DFT results

MoPt2-type VPt2 in Immm, (010) surface, 5.7 Å film
functional: DFT (LDA)
density of states within about 0.2 eV of the Fermi energy: 1.552 states/eV per atom

trigonal MnCo$_2$ in #164
functional: DFT-PBE
density of states within about 0.2 eV of the Fermi energy: 1.571 states/eV per atom
average Fermi velocity: 2.827 10⁵ m/s

CrB-type vanadium monoboride in #63, (0 0 1) surface plane, 8.9 Å thick film
functional: PW91
density of states within about 0.2 eV of the Fermi energy: 0.464 states/eV per atom

zirconium nitride, (10$\bar{1}$0)-oriented film, ~8 Å thick, outermost N replaced by C
functional: DFT-PBE
density of states within about 0.2 eV of the Fermi energy: 0.391 states/eV per atom

molybdenum monocarbide, (11$\bar{2}$0)-oriented film, thickness t ≈ 7 Å
functional: DFT-r2SCAN
density of states within about 0.2 eV of the Fermi energy: 0.428 states/eV per atom

IrAl3 in R-3m, (11-20) surface, 4.3 Å film
functional: DFT-r2SCAN
remark: doubtful
density of states within about 0.2 eV of the Fermi energy: 0.617 states/eV per atom

hexagonal tantalum nitride in #194, (10$\bar{1}$0) surface plane, 5.0 Å thick film
functional: vdW-DF-C09
density of states within about 0.2 eV of the Fermi energy: 0.598 states/eV per atom

ThCr2Si2-type ScCo$_2$Si$_2$
functional: DFT-PBEsol
density of states within about 0.2 eV of the Fermi energy: 0.505 states/eV per atom

Hf$_2$Au, (001)-oriented film, thickness t ≈ 12 Å
functional: DFT (LDA)
density of states within about 0.2 eV of the Fermi energy: 1.381 states/eV per atom

Ca2CuO3, (001) film, about 12 Å thick
functional: DFT-PBEsol
remark: doubtful
density of states within about 0.2 eV of the Fermi energy: 0.113 states/eV per atom

trigonal NbMo$_2$ in #164, (10$\bar{1}$0) surface plane, 11.6 Å thick film
functional: WC
density of states within about 0.2 eV of the Fermi energy: 0.775 states/eV per atom

WGeSi in I4mm
functional: DFT-PBEsol
density of states within about 0.2 eV of the Fermi energy: 0.175 states/eV per atom
average Fermi velocity: 4.799 10⁵ m/s

tetragonal SrGa$_4$ in #139, (1 0 0) surface plane, 8.8 Å thick film
functional: rSCAN
remark: doubtful
density of states within about 0.2 eV of the Fermi energy: 0.363 states/eV per atom

hcp indium, (0001) surface plane, 13.2 Å thick film
functional: DFT-PBEsol
density of states within about 0.2 eV of the Fermi energy: 0.492 states/eV per atom

orthorhombic W$_2$MoGe$_2$Si$_4$ in #44
functional: DFT-PBE
remark: doubtful
density of states within about 0.2 eV of the Fermi energy: 0.131 states/eV per atom

LaCuAl3 in I4mm, (100) surface, 4.3 Å film
functional: DFT-r2SCAN
density of states within about 0.2 eV of the Fermi energy: 0.611 states/eV per atom

rhodium, (1 1 1) surface plane, 6.5 Å thick film
functional: DFT-r2SCAN
density of states within about 0.2 eV of the Fermi energy: 1.527 states/eV per atom

ZrTi5N6 in C2/m, (010) surface, 13.7 Å film
functional: r²SCAN+rVV10
density of states within about 0.2 eV of the Fermi energy: 0.412 states/eV per atom

anti-CdCl2-type diyttrium carbide, (11$\bar{2}$0) surface plane, 7.2 Å thick film
functional: DFT (LDA)
density of states within about 0.2 eV of the Fermi energy: 0.928 states/eV per atom

orthorhombic Co$_2$NiSi$_6$ in #71
functional: DFT-PBE
density of states within about 0.2 eV of the Fermi energy: 0.244 states/eV per atom

monoclinic GaTaTe$_4$ in #10, free-standing 2D crystal, number of layers: 3
functional: DFT-r2SCAN
density of states within about 0.2 eV of the Fermi energy: 0.392 states/eV per atom

orthorhombic indium antimonide in #59, (0 1 0) surface plane, 11.7 Å thick film
functional: DFT-PBEsol
density of states within about 0.2 eV of the Fermi energy: 0.430 states/eV per atom

orthorhombic platinum silicide in #62, (0 0 1) surface plane, 14.8 Å thick film
functional: DFT-r2SCAN
density of states within about 0.2 eV of the Fermi energy: 0.307 states/eV per atom

FeCl2 in P42/mnm
functional: DFT-PBE
remark: not the ground state; doubtful
density of states within about 0.2 eV of the Fermi energy: 1.137 states/eV per atom